Ca9Pd (P-31m), (0001) surface by RPBE -> adsorption energy of H by RPBE -0.63 eV, adsorption energy of OH by RPBE -2.24 eV, adsorption energy of H less that of OH by RPBE 1.62 eV